Simulation summary

HSE06 hybrid DFT run on TiSSe (P3m1), on the lattice of SnSSe finished: calculated smallest direct gap = 0.932 eV
HSE06@PBE run on α-LiAlO2, under an applied pressure of 3 GPa finished: calculated smallest direct gap = 8.337 eV
GW (G0W0@PBE) run on monoclinic ScAlGa2N4 (Pm), shear strain of +3.6% between the [001] and [100] directions finished: calculated smallest direct gap = 3.910 eV
DFT (PBE) run on orthorhombic AlTaO4 (Pbcn) finished: calculated smallest direct gap = 3.353 eV